Computed values

CoCrAs₂ (010) in Pmn2₁, #31, d_slab = 10.7 Å by HISS (remark: doubtful) => electron work function 4.68 eV
Mg₅Pd₆Sn (001) in P2/m, #10, d_slab = 13.2 Å by HSE06 => electron work function 4.12 eV